Computed values

compound & space group & method & remark & energy of mixing from RbF2 and KF2 in the I4/mmm structure [meV/atom] \\
\hline
K$_3$RbF$_8$ & Immm & PET-MAD-S 1.6 (machine-learned potential) & doubtful: the cell and its end members may not have kept one structure & 4.399 \\